With r2SCAN, we obtain for a Zn atom (bonded to 5 O; 2.09 Å from the defect) at an O vacancy (charge +2; the missing O was bonded to 1 In and 3 Zn; nearest metals Zn at 2.0 Å, Zn at 2.1 Å, Zn at 2.5 Å, In at 2.8 Å and In at 2.9 Å) in amorphous indium zinc oxide with an atomic In:Zn ratio of 1:2 (remark: not checked against measurements; a learned potential made the glass; includes a lasting rearrangement of the glass; without the cell's charged background, about 0.2 eV higher per unit of positive charge; with the core hole its sign may differ) an initial-state Zn 1s binding-energy shift (relative to its element's mean in the defect-free film) of 0.41 eV and an initial-state Zn 1s binding-energy shift (relative to the same atom without the defect) of 0.21 eV.
Calculations on a Zn atom (bonded to 4 O; 3.42 Å from the defect) at an O vacancy (charge +2; the missing O was bonded to 3 Ga; nearest metals Ga at 2.7 Å, Ga at 2.7 Å, Ga at 3.3 Å, Zn at 3.3 Å and Ga at 3.3 Å) in amorphous gallium zinc oxide with an atomic Ga:Zn ratio of 2:1 with r2SCAN (remark: not checked against measurements; a learned potential made the glass; without the cell's charged background, about 0.2 eV higher per unit of positive charge; with the core hole its sign may differ) yield an initial-state Zn 1s binding-energy shift (relative to its element's mean in the defect-free film) of -0.33 eV and an initial-state Zn 1s binding-energy shift (relative to the same atom without the defect) of -0.09 eV.
Calculations on a Zn atom (bonded to 3 O; 2.43 Å from the defect) at two interstitial H from a split H2 (charge 0; as one H on metal and a hydroxyl; the metals nearest to either H are In at 1.7 Å, Zn at 2.4 Å, Zn at 2.4 Å, In at 2.8 Å and Zn at 3.4 Å) in amorphous InGaZnO4 with a low mass density of 4.75 g cm⁻³ with r2SCAN (remark: not checked against measurements; a learned potential made the glass; the structure isn't a minimum in HSE06; with the core hole its sign may differ) yield an initial-state Zn 1s binding-energy shift (relative to its element's mean in the defect-free film) of 1.11 eV and an initial-state Zn 1s binding-energy shift (relative to the same atom without the defect) of 0.76 eV.
With r2SCAN, we obtain for a Zn atom (bonded to 4 O; 3.82 Å from the defect) at interstitial H (charge +1; as a hydroxyl; nearest metals Zn at 2.3 Å, Zn at 2.5 Å, In at 2.6 Å, In at 2.9 Å and Zn at 2.9 Å) in amorphous indium zinc oxide with an atomic In:Zn ratio of 1:3 (remark: not checked against measurements; a learned potential made the glass; includes a lasting rearrangement of the glass; without the cell's charged background, about 0.2 eV higher per unit of positive charge; with the core hole its sign may differ) an initial-state Zn 1s binding-energy shift (relative to its element's mean in the defect-free film) of -0.06 eV and an initial-state Zn 1s binding-energy shift (relative to the same atom without the defect) of 0.25 eV.
With r2SCAN, we obtain for a Zn atom (bonded to 3 O; to 4 O without the defect; 2.38 Å from the defect) at an O vacancy (charge +2; the missing O was bonded to 1 Ga and 2 Zn; nearest metals Ga at 2.3 Å, Zn at 2.4 Å, Zn at 2.9 Å, Ga at 2.9 Å and Ga at 3.1 Å) in amorphous Ga-Zn oxide (Ga:Zn = 1:1) (remark: not checked against measurements; a learned potential made the glass; without the cell's charged background, about 0.2 eV higher per unit of positive charge; with the core hole its sign may differ) an initial-state Zn 1s binding-energy shift (relative to its element's mean in the defect-free film) of 0.82 eV and an initial-state Zn 1s binding-energy shift (relative to the same atom without the defect) of 1.16 eV.
Calculations on a Zn atom (bonded to 4 O; 3.57 Å from the defect) at an O vacancy holding one H (charge +1; as H on metal; the missing O was bonded to 1 Ga and 3 Zn; nearest metals Zn at 1.8 Å, Zn at 1.8 Å, Zn at 2.7 Å, Zn at 2.9 Å and Ga at 2.9 Å) in amorphous In-Ga-Zn oxide (In:Ga:Zn = 1:3:6) with r2SCAN (remark: not checked against measurements; a learned potential made the glass; includes a lasting rearrangement of the glass; without the cell's charged background, about 0.2 eV higher per unit of positive charge; with the core hole its sign may differ) yield an initial-state Zn 1s binding-energy shift (relative to its element's mean in the defect-free film) of -0.28 eV and an initial-state Zn 1s binding-energy shift (relative to the same atom without the defect) of 0.12 eV.
Calculations on a Zn atom (bonded to 4 O; to 3 O without the defect; 2.68 Å from the defect) at interstitial H (charge -1; as a hydroxyl; nearest metals Ga at 2.4 Å, Zn at 2.5 Å, Zn at 2.5 Å, Zn at 2.7 Å and Zn at 2.7 Å) in amorphous gallium zinc oxide with an atomic Ga:Zn ratio of 1:2 with r2SCAN (remark: not checked against measurements; a learned potential made the glass; metals trap two of the electrons, and in HSE06 such forms are almost never as stable as charge +1; includes a lasting rearrangement of the glass; without the cell's charged background, about 0.2 eV higher per unit of positive charge; with the core hole its sign may differ) yield an initial-state Zn 1s binding-energy shift (relative to its element's mean in the defect-free film) of 0.48 eV and an initial-state Zn 1s binding-energy shift (relative to the same atom without the defect) of 0.01 eV.
Calculations on a Zn atom (bonded to 4 O; 3.59 Å from the defect) (the lower in shift of 2 such) at an O vacancy holding one H (charge +1; as H on metal; the missing O was bonded to 2 In and 2 Zn; nearest metals Zn at 2.0 Å, Zn at 2.0 Å, In at 2.2 Å, In at 2.9 Å and Zn at 3.2 Å) in amorphous In-Zn oxide (In:Zn = 1:5) with r2SCAN (remark: not checked against measurements; a learned potential made the glass; without the cell's charged background, about 0.2 eV higher per unit of positive charge; with the core hole its sign may differ) yield an initial-state Zn 1s binding-energy shift (relative to its element's mean in the defect-free film) of -0.03 eV and an initial-state Zn 1s binding-energy shift (relative to the same atom without the defect) of 0.08 eV.